| Crystal | Case | Functional | Remark | Isotropic hyperfine parameter a for In-115 [MHz] | ¹¹⁵In hyperfine coupling tensor principal component (smallest in magnitude) [MHz] | Intermediate-magnitude principal value of the ¹¹⁵In hyperfine tensor [MHz] | ¹¹⁵In hyperfine coupling tensor principal component (largest in magnitude) [MHz] |
|---|---|---|---|---|---|---|---|
| low-density amorphous InGaZnO4 (4.75 g/cm³) | In atom (neighbours O at 2.12, 2.17, 2.21, 2.28 and 2.39 Å; H at 1.95 Å; nearest metal Ga at 3.07 Å; 1.95 Å from the defect) at an O vacancy holding two H (charge +1; as two H on metals; the missing O was bonded to 1 In and 3 Zn; nearest metals Zn at 1.8 Å, In at 2.0 Å, Zn at 2.1 Å, Zn at 3.0 Å and Zn at 3.1 Å) | LAK on r2SCAN geometries | a learned potential made the glass; the structure isn't a minimum in HSE06; the isotropic part lacks core polarization; this form is never the stable one in HSE06 | 180 | 167 | 168 | 205 |